Within EAM (force field), Co2Ni2Cu3 (space group R-3m) is found to have a volume per atom of 11.4 Å³/atom.